Computed values

Formula & Space group & Functional & Remark & Energy of mixing from CaAl4 and CaGa4 in the I4/mmm structure [meV/atom] \\
\hline
orthorhombic ordered CaAl$_{0.5}$Ga$_{3.5}$ & No. 21 & HSE06 & doubtful: it includes the strain energy of another functional's geometry & -12.77 \\
orthorhombic ordered CaAl$_{1.5}$Ga$_{2.5}$ & No. 21 & HSE06 & doubtful: it includes the strain energy of another functional's geometry & -48.38 \\